First-principles data

Crystal & Case & Method & Remark & Result \\
\hline
HfCp(NMe2)3 adsorbed on bare β-Mo2N(001) & coverage 0.69 per nm², intact & vdW-DF2 & the surface is metastable, as it has a lower form & shortest bond length between an N atom of the adsorbate and an Mo atom of the surface 2.36 Å \\
(CH3)3CN adsorbed on Mo(110) already carrying 7.1 Cl adatoms per square nanometre & 1.12 nm² cell & rev-vdW-DF2 & - & closest N(ads)–Mo(surf) contact 2.10 Å; max. C-C bond length (adsorbate) 1.54 Å; length of the C–N bond in the adsorbed state 1.51 Å \\